DFT results

Crystal	System	Theory	Remark	Rh-C distance in the transition state (breaking bond) [Å]	Zero-point correction to the forward barrier [eV]
the reaction RhCl(CO)2* → RhCl(CO)* + CO* on Al/Rh-terminated RhAl(110) precovered with 15.8 Al per nm²	1.01 nm² cell	rev-vdW-DF2	the barrier may be far too high, as the path may not begin at the reactant's lowest pose; the saddle has no imaginary mode on a rigid slab; the surface itself rearranges	2.76	-0.03